| Crystal | Symmetry | Theory | Formation energy from the elements [eV atom⁻¹] |
|---|---|---|---|
| zirconium titanium oxide (Zr4Ti2O3) | C2/m, no. 12 | LDA | -2.1 |